Calculated properties

formula; symmetry; case; theory; remark; result
Sn3TiS3Se5; P3m1; ε_[1-100] = +0.8%, uniaxial; r2SCAN+D3(BJ); doubtful; "strain energy 0.548 meV per atom; uniaxial tensile stress (negative in compression) 0.890 GPa"
4H-ZnS; P63mc; -1.2% uniaxial strain along [11-20]; vdW-DF3-opt2; -; "strain energy 1.029 meV per atom; uniaxial tensile stress (negative in compression) -1.104 GPa"
yttrium scandium gallium nitride YScGaN3; P3m1; [1-100] axis strained by +1.5%, remaining dimensions unchanged; r2SCAN; -; "strain energy 2.674 meV per atom; uniaxial tensile stress (negative in compression) 4.927 GPa"
potassium zinc fluoride K3ZnF6; P-1; under biaxial strain of +3% in the (001) plane, other dimensions fixed; HSE03; -; "strain energy 6.517 meV per atom; mean in-plane normal stress in the tension-positive convention 1.847 GPa"
Cu2GeSTe2; Imm2; [001] axis strained by +3%, remaining dimensions unchanged; PET-OMat-S (machine-learned potential); -; "strain energy 4.438 meV per atom; uniaxial tensile stress (negative in compression) 1.914 GPa"
BaB2GeO6; R-3; +1.5% uniaxial strain along [0001], other dimensions held; r2SCAN+D3(BJ); -; "strain energy 0.976 meV per atom; uniaxial tensile stress (negative in compression) 1.774 GPa"
palladium nickel germanide PdNiGe; P4/nmm; ε_[001] = +0.5%, uniaxial; SevenNet-l3i5 (machine-learned potential); -; "strain energy 0.159 meV per atom; uniaxial tensile stress (negative in compression) 0.714 GPa"
full-Heusler AuBa2Sb; -; (001) in-plane biaxial strain of +3%; rSCAN; -; "strain energy 14.76 meV per atom; mean in-plane normal stress in the tension-positive convention 2.164 GPa"
silver thallium bismuth chloride Ag2TlBiCl6; R3; (0001) in-plane biaxial strain of +2%; r2SCAN+SOC; -; "strain energy 1.819 meV per atom; mean in-plane normal stress in the tension-positive convention 0.523 GPa"
strontium zinc cadmium fluoride SrZnCdF6; P312; (0001) in-plane biaxial strain of +1%; mBEEF; -; "strain energy 1.016 meV per atom; mean in-plane normal stress in the tension-positive convention 0.848 GPa"
ordered In0.4Ga0.6As0.4Sb0.6; R3m; (10-10) in-plane biaxial strain of +1%; r2SCAN+rVV10; -; "strain energy 1.744 meV per atom; mean in-plane normal stress in the tension-positive convention 1.038 GPa"
rock salt AgCl; -; ε_[111] = -0.8%, uniaxial; GFN1-xTB (tight binding); -; "strain energy 0.027 meV per atom; uniaxial tensile stress (negative in compression) -0.062 GPa"
zinc blende BeS; F-43m; (001) in-plane biaxial strain of -1.5%; PET-OMat-S (machine-learned potential); -; "strain energy 3.614 meV per atom; mean in-plane normal stress in the tension-positive convention -2.691 GPa"
ordered AlSCl0.5Br0.5; Cm; (010) in-plane biaxial strain of +1.2%; r2SCAN+D3(BJ); -; "strain energy 0.617 meV per atom; mean in-plane normal stress in the tension-positive convention 0.316 GPa"
sodium yttrium ruthenium hydride NaYRuH6; F-43m; (111) in-plane biaxial strain of -2.4%; vdW-DF-cx; -; "strain energy 5.348 meV per atom; mean in-plane normal stress in the tension-positive convention -4.009 GPa"
strontium lead hafnium oxide SrPbHf2O6; Imm2; [001] axis strained by +2%, remaining dimensions unchanged; PBEsol; -; "strain energy 4.822 meV per atom; uniaxial tensile stress (negative in compression) 5.463 GPa"